Q: What does HSE06+BSE give for H3OCl (R3m)?
A: The binding energy of the lowest direct exciton is 0.937 eV, the energy of the lowest bright exciton is 5.917 eV and the refractive index at 589 nm with excitons is 1.708.

Task: estimate the AM05 result for trigonal dihafnium nitride (P-3m1, #164).
Answer: formation energy -1.31 eV/atom

Q: What does PBE0 give for trigonal AlInO6W (P312, #149) (+1% biaxial strain in the (10-10) plane)?
A: The calculated smallest direct gap is 4.629 eV.

Q: What does DFT-PBEsol give for rhombohedral Cu2Ga4Sc (R-3m, #166) (on the lattice of ScIr2Ga4)?
A: The density of states within about 0.2 eV of the Fermi level is 0.346 states/eV per atom.

Task: estimate the PET-OMAD-S (machine-learned potential) result for tetragonal As2KLiMg2 (P4mm, #99).
Answer: volume 24.7 Å³/atom

Q: What does DFT-r2SCAN give for In3AlPAs3 (R3m) (+3% uniaxial strain along [1-100])?
A: The volume is 26.7 Å³/atom.

Q: What does DFT-r2SCAN give for orthorhombic Mo2Si8VW (Pmmm, #47)?
A: The formation energy is -0.41 eV/atom.

Task: estimate the DFT (LDA) result for rhombohedral CdHgTe2 (R3m, #160).
Answer: volume 33.4 Å³/atom